Simulation summary

Task: estimate the GGA-PBEsol result for CoFe₅Mn₂(100) in I4mm (9.8 Å film).
Answer: surface energy γ 3.00 J/m2

Task: estimate the HSE result for NaK₂I₃(100) in Immm (9.5 Å film).
Answer: surface energy γ 0.18 J/m2

Q: What does r²SCAN give for the (100) surface of Y3CBi in P4/mbm (3.4 Å film)?
A: The surface energy γ is 1.11 J/m2.

Q: What does r²SCAN give for CuPd₂Ca₂(100) in Fdd2 (4.8 Å film)?
A: The surface energy γ is 1.11 J/m2.

Task: estimate the GGA-PBEsol result for Nb₄Ti(100) in C2/m (20.2 Å film).
Answer: surface energy γ 2.62 J/m2

Q: What does SevenNet-l3i5+D3(BJ) (machine-learned potential) give for SnZrSr₂O₆(010) in P2₁/c (11.5 Å film)?
A: The surface energy γ is 1.48 J/m2.

Task: estimate the PBEsol+U result for MoAl₂O₆(001) in P4₂/mnm (17.1 Å film) (remark: doubtful: it includes the strain energy of another functional's geometry).
Answer: surface energy γ 1.52 J/m2

Task: estimate the HSE12 result for SnLiRbCl₆(112̄0) in P312 (9.7 Å film) (remark: doubtful: it includes the strain energy of another functional's geometry).
Answer: surface energy γ 0.21 J/m2

Task: estimate the r²SCAN+rVV10 result for SnMnTl₂Cl₆(112̄0) in R3̄ (3.7 Å film) (remark: not the ground state; doubtful: it includes the strain energy of another functional's geometry).
Answer: surface energy γ 0.33 J/m2

Q: What does MS-B86bl give for the (11-20) surface of Ti2SnN in R3m (9.2 Å film) (remark: doubtful: it includes the strain energy of another functional's geometry)?
A: The surface energy γ is 1.52 J/m2.

Task: estimate the GGA-PBEsol result for uranium monosilicide(010) in Pnma (7.0 Å film).
Answer: surface energy γ 1.42 J/m2

Q: What does GGA-PBEsol give for Ir₆TiMg₅(001) in Immm (19.5 Å film)?
A: The surface energy γ is 1.84 J/m2.

Task: estimate the r²SCAN result for GaY₆Sb₂(101̄0) in P6̄2m (21.2 Å film).
Answer: surface energy γ 0.87 J/m2

Q: What does PET-OMAD-S (machine-learned potential) give for Zn₃Pd₈P₂(010) in Cmmm (12.7 Å film)?
A: The surface energy γ is 1.58 J/m2.

Q: What does HISS give for MoYRa₂O₆(110) in Fm3̄m (6.0 Å film) (remark: doubtful: it includes the strain energy of another functional's geometry)?
A: The surface energy γ is 1.17 J/m2.

Q: What does PET-MAD-S 1.6 (machine-learned potential) give for MoNbTaP₃(010) in Amm2 (6.5 Å film) (remark: doubtful: the cells may differ in a second way, such as a distortion that only some of them made, so their differences needn't come from the stated change)?
A: The surface energy γ is 2.30 J/m2.